Task: estimate the r2SCAN meta-GGA result for Eu₂Zn₂GeSi in #187.
Answer: μ_0M_s 1.22 T and Fermi-level spin polarization 93 %